r²SCAN run on Li4Sm3HoSe8 [R-3m] finished: effective hole mass parallel to the ab plane = 1.9 m0, hole effective mass along the c axis = 0.34 m0
r2SCAN+rVV10 run on NbS2BrCl [P-1, No. 2] finished: hole effective mass at 5° from the c axis = 1.1 m0, hole eff. mass (24° from bc-plane normal) = 4.2 m0, effective hole mass 16° away from the [110] direction = 14 m0
r2SCAN+rVV10 run on C6H8O4Zn [P-1, No. 2] finished: effective hole mass 20° away from the [1−10] direction = 3.1 m0, effective hole mass 33° away from the [110] direction = 8.0 m0, effective hole mass 13° away from the [101] direction = 14 m0
r²SCAN run on YBiCu2O2Se2 [P4mm, No. 99] finished: effective hole mass parallel to the ab plane = 1.4 m0, hole effective mass along the c axis = 3.1 m0
r2SCAN+U run on β-VO(SO4) finished: b-axis hole mass m_h,b = 6.3 m0, hole effective mass along a = 19 m0, hole effective mass along the c axis = 31 m0
r²SCAN run on La2OS2 [Cmc21, No. 36] finished: hole effective mass along the c axis = 1.1 m0, b-axis hole mass m_h,b = 5.4 m0, hole effective mass along a = 6.1 m0
r²SCAN run on Mg2CrN3 [Cmc21, No. 36] finished: b-axis hole mass m_h,b = 4.7 m0, hole effective mass along the c axis = 4.8 m0, hole effective mass along a = 4.9 m0
r²SCAN run on Lu2CuB4O10 [P21/c, No. 14] finished: hole eff. mass (8° from bc-plane normal) = 25 m0, b-axis hole mass m_h,b = 44 m0
r2SCAN+rVV10 run on K3LiNp2Se6 [C2/m, No. 12] finished: hole effective mass at 9° from the a axis = 21 m0, b-axis hole mass m_h,b = 23 m0, hole eff. mass (9° from ab-plane normal) = 44 m0
r2SCAN+rVV10 run on TlPb2NpCl8 [Pmmm] finished: b-axis hole mass m_h,b = 6.2 m0
r²SCAN run on Li6AsS5I [Cc, No. 9] finished: b-axis hole mass m_h,b = 1.6 m0, hole effective mass at 9° from the a axis = 1.7 m0, hole eff. mass (9° from ab-plane normal) = 2.9 m0
r2SCAN+rVV10 run on Rb4Sm3BiSe8 [R-3m, No. 166] finished: effective hole mass parallel to the ab plane = 1.0 m0, hole effective mass along the c axis = 7.2 m0